DFT results

When Ca2MgZnBi4 (space group I-4m2, no. 119) is calculated with r2SCAN+rVV10, the reflectivity for light of wavelength 450 nm is 57 %, the reflectivity for light of wavelength 550 nm is 43 %, the reflectivity for light of wavelength 633 nm is 36 % and the reflectivity for light of wavelength 650 nm is 35 %.

We ran DFT (r2SCAN) on SrMg2Si2 (space group P2_1/m, no. 11) and found that its reflectivity for light of wavelength 450 nm is 52 %, its reflectivity for light of wavelength 550 nm is 47 %, its reflectivity for light of wavelength 633 nm is 44 % and its reflectivity for light of wavelength 650 nm is 43 %.

When Ba2Pd6GaGe (space group C2/m, no. 12) is calculated with DFT (r2SCAN), the reflectivity for light of wavelength 450 nm is 55 %, the reflectivity for light of wavelength 550 nm is 51 %, the reflectivity for light of wavelength 633 nm is 49 % and the reflectivity for light of wavelength 650 nm is 49 %.

When CaCu8In3 (space group R3m, no. 160) is calculated with DFT (r2SCAN), the reflectivity for light of wavelength 450 nm is 62 %, the reflectivity for light of wavelength 550 nm is 67 %, the reflectivity for light of wavelength 633 nm is 67 % and the reflectivity for light of wavelength 650 nm is 67 %.

When MgIn5Sn2 (space group Pbam, no. 55) is calculated with DFT (r2SCAN), the reflectivity for light of wavelength 450 nm is 88 %, the reflectivity for light of wavelength 550 nm is 87 %, the reflectivity for light of wavelength 633 nm is 88 % and the reflectivity for light of wavelength 650 nm is 88 %.

When Ca2MgZn4Ge3 (space group P-4m2, no. 115) is calculated with DFT (r2SCAN), the reflectivity for light of wavelength 450 nm is 52 %, the reflectivity for light of wavelength 550 nm is 51 %, the reflectivity for light of wavelength 633 nm is 51 % and the reflectivity for light of wavelength 650 nm is 51 %.

We ran DFT (r2SCAN) on Ca5Mg4 (space group C2/m, no. 12) and found that its reflectivity for light of wavelength 450 nm is 64 %, its reflectivity for light of wavelength 550 nm is 70 %, its reflectivity for light of wavelength 633 nm is 73 % and its reflectivity for light of wavelength 650 nm is 74 %.

We ran DFT (r2SCAN) on Sc8CAs3Te4 (space group R-3m) and found that its reflectivity for light of wavelength 450 nm is 36 %, its reflectivity for light of wavelength 550 nm is 32 %, its reflectivity for light of wavelength 633 nm is 34 % and its reflectivity for light of wavelength 650 nm is 35 %.

When MgAgAu2 (space group I4/mmm) is calculated with DFT (r2SCAN), the reflectivity for light of wavelength 450 nm is 75 %, the reflectivity for light of wavelength 550 nm is 75 %, the reflectivity for light of wavelength 633 nm is 78 % and the reflectivity for light of wavelength 650 nm is 80 %.

We ran DFT (r2SCAN) on MgRuZn6 (space group C2/m, no. 12) and found that its reflectivity for light of wavelength 450 nm is 62 %, its reflectivity for light of wavelength 550 nm is 56 %, its reflectivity for light of wavelength 633 nm is 55 % and its reflectivity for light of wavelength 650 nm is 55 %.

When ScZr4N4 (space group I4/m) is calculated with DFT (r2SCAN), the reflectivity for light of wavelength 450 nm is 54 %, the reflectivity for light of wavelength 550 nm is 67 %, the reflectivity for light of wavelength 633 nm is 65 % and the reflectivity for light of wavelength 650 nm is 65 %.

We ran DFT (r2SCAN) on PaFeSi (space group Cmcm, no. 63) and found that its reflectivity for light of wavelength 450 nm is 54 %, its reflectivity for light of wavelength 550 nm is 53 %, its reflectivity for light of wavelength 633 nm is 55 % and its reflectivity for light of wavelength 650 nm is 56 %.

When YScPd2 (space group P4/mmm, no. 123) is calculated with DFT (r2SCAN), the reflectivity for light of wavelength 450 nm is 30 %, the reflectivity for light of wavelength 550 nm is 45 %, the reflectivity for light of wavelength 633 nm is 61 % and the reflectivity for light of wavelength 650 nm is 63 %.

When Ti4CoRh3 (space group P4/mmm) is calculated with DFT (r2SCAN), the reflectivity for light of wavelength 450 nm is 48 %, the reflectivity for light of wavelength 550 nm is 45 %, the reflectivity for light of wavelength 633 nm is 47 % and the reflectivity for light of wavelength 650 nm is 48 %.

When Ir2B (space group P63/mmc) is calculated with DFT (r2SCAN), the reflectivity for light of wavelength 450 nm is 57 %, the reflectivity for light of wavelength 550 nm is 61 %, the reflectivity for light of wavelength 633 nm is 56 % and the reflectivity for light of wavelength 650 nm is 54 %.

We ran DFT (r2SCAN) on LaCu4Ga8 (space group I4/mmm, no. 139) and found that its reflectivity for light of wavelength 450 nm is 68 %, its reflectivity for light of wavelength 550 nm is 73 %, its reflectivity for light of wavelength 633 nm is 72 % and its reflectivity for light of wavelength 650 nm is 72 %.

When LaRuAsF (space group P4/nmm) is calculated with DFT (r2SCAN), the reflectivity for light of wavelength 450 nm is 39 %, the reflectivity for light of wavelength 550 nm is 48 %, the reflectivity for light of wavelength 633 nm is 47 % and the reflectivity for light of wavelength 650 nm is 47 %.

We ran DFT (r2SCAN) on La2Pd2SbAs (space group P-6m2, no. 187) and found that its reflectivity for light of wavelength 450 nm is 39 %, its reflectivity for light of wavelength 550 nm is 45 %, its reflectivity for light of wavelength 633 nm is 49 % and its reflectivity for light of wavelength 650 nm is 50 %.

We ran DFT (r2SCAN) on Sr2MgPt3Al4 (space group P-4m2, no. 115) and found that its reflectivity for light of wavelength 450 nm is 57 %, its reflectivity for light of wavelength 550 nm is 66 %, its reflectivity for light of wavelength 633 nm is 70 % and its reflectivity for light of wavelength 650 nm is 71 %.

When NbSi (space group P213) is calculated with DFT (r2SCAN), the reflectivity for light of wavelength 450 nm is 47 %, the reflectivity for light of wavelength 550 nm is 50 %, the reflectivity for light of wavelength 633 nm is 54 % and the reflectivity for light of wavelength 650 nm is 54 %.

We ran DFT (r2SCAN) on YNiBi2 (space group P4/nmm, no. 129) and found that its reflectivity for light of wavelength 450 nm is 48 %, its reflectivity for light of wavelength 550 nm is 56 %, its reflectivity for light of wavelength 633 nm is 48 % and its reflectivity for light of wavelength 650 nm is 49 %.

We ran DFT (r2SCAN) on Ti2RhPt5 (space group Pbam, no. 55) and found that its reflectivity for light of wavelength 450 nm is 69 %, its reflectivity for light of wavelength 550 nm is 62 %, its reflectivity for light of wavelength 633 nm is 62 % and its reflectivity for light of wavelength 650 nm is 62 %.

When Y6SnSe5 (space group C2/m) is calculated with r2SCAN+rVV10, the reflectivity for light of wavelength 450 nm is 31 %, the reflectivity for light of wavelength 550 nm is 28 %, the reflectivity for light of wavelength 633 nm is 22 % and the reflectivity for light of wavelength 650 nm is 21 %.

We ran DFT (r2SCAN) on Nb3Ru4Cu (space group I4/mmm) and found that its reflectivity for light of wavelength 450 nm is 59 %, its reflectivity for light of wavelength 550 nm is 62 %, its reflectivity for light of wavelength 633 nm is 62 % and its reflectivity for light of wavelength 650 nm is 63 %.